First-principles data

monoclinic HfO<sub>2</sub>, complex of Zr on the Hf site and an interstitial N atom (Zr<sub>Hf</sub>–N<sub>i</sub>), in the q = +1 charge state by DFT (r2SCAN) -> Bader charge of O (one atom 3.7 Å from the defect's centre) -1.34 e, Bader charge of O (one atom 5.3 Å from the defect's centre) -1.34 e